Simulation summary

CuBe2 in Fd-3m
functional: r²SCAN
ε<sub>1</sub> at 633 nm: -2.7
imaginary part of the dielectric function at 633 nm: 13

CaY7 in Fm-3m
functional: r²SCAN
largest sphere-integrated spin magnetisation: 0.62 Bohr magnetons

Cs1 Fe1 S3 Y1 in P2<sub>1</sub>/m
functional: r2SCAN+rVV10
electron effective mass along the b axis: 6.2 m_0
electron effective mass along an axis tilted 8 degrees from [101]: 17 m_0

Cu2 Y1 Zn2 in P4/nmm
functional: r²SCAN
unscreened free-carrier plasma energy ħω_p: 6.07 eV
lowest unscreened intraband plasma energy over electric-field directions: 4.99 eV
lowest bulk plasmon energy: 13.03 eV
localised surface plasmon Q factor (−ε<sub>1</sub>/ε<sub>2</sub>) for 633 nm light: 2.0
solar absorptance of an opaque sample: 23 %
daylight transmission at 10 nm thickness: 47 %